DFT results

polar o-phase (Pca21) Hf0.5Zr0.5O2 (011) film with 8 layers of metal ions and vacuum on both sides, polar axis c, Hf and Zr in alternate planes, with 1 NH3 taken up on each face per 37 Å² cell by r²SCAN on r²SCAN+rVV10 geometries (remark: not checked against measurements; includes the effect of the field from its faces' net charge; it may have no barrier to the lower form; only metastable) → slab energy in excess of the bulk crystal and free NH3 at 0 K, divided by the total area of both surfaces 1.239 J/m², energy measured from the monoclinic (P21/c) bulk and a reservoir of free NH3 at 0 K 416.8 meV per cation
H-covered GaN(0001) surface, reaction Al(CH3)3(g) + H* → Al(CH3)2* + CH4(g) (exchange with a surface group; the molecule's C atom bonds to the surface group's H atom, and the rest of the molecule stays on the surface) at a surface Ga atom, H on three top atoms in four, 1.05 nm² cell by transition-state theory on HSE06-D3(BJ)//r²SCAN+rVV10 (remark: not checked against measurements; other bonds change too) → log10 of the number of barrier crossings per second per free site from the gas at 1 Torr, 700 °C -2.4, log10 of the number of barrier crossings per second per free site from the gas at 1 Torr, 900 °C -2.0, log10 of the number of barrier crossings per second per free site from the gas at 1 Torr, 1100 °C -1.7